Crystal	Functional	Result
Al$_{0.625}$Ga$_{0.375}$N/GaN, pseudomorphic on AlN(0001)	HSE06+SOC	electron barrier from the first layer into the second -0.768 eV; calculated first layer's gap 4.69 eV; calculated second layer's gap 3.32 eV
fcc Cu(110) covered by orthorhombic IrSi(101), lattice match 4	r2SCAN+rVV10	work of separation 3.06 J/m²; shortest distance across 2.22 Å; contact potential 0.654 eV
fcc Cu(110) covered by tetragonal Pd$_4$Se(001), lattice match 3	r2SCAN+rVV10	work of separation 3.68 J/m²; shortest distance across 2.41 Å; contact potential 0.243 eV
tetragonal Sr$_2$TiO$_4$(001) covered by hexagonal SrP(10-10)	r2SCAN+rVV10	work of separation 0.841 J/m²; shortest distance across 2.55 Å; interface dipole 1.24 eV
TiNBr on CdPSe3	r2SCAN+rVV10 with HSE06 band edges	electron barrier from the lower sheet into the upper -1.48 eV
tetragonal Ba$_2$OTe(001) with a cubic RbCl(110) overlayer, lattice match 2	r2SCAN+rVV10 with HSE06 band edges	valence offset (film less substrate) -2.92 eV; conduction offset (film less substrate) 0.959 eV
Si0.3125Ge0.6875/Ge0.9375Sn0.0625 on Ge(001)	HSE06+SOC	electron barrier from the first layer into the second 0.109 eV; hole barrier from the first layer into the second -0.317 eV; calculated first layer's gap 0.753 eV; calculated second layer's gap 0.546 eV
Pm-3m LaPd3(100) on P212121 Rb2S5(001)	r2SCAN+rVV10	shortest distance across 2.29 Å; interface dipole -0.485 eV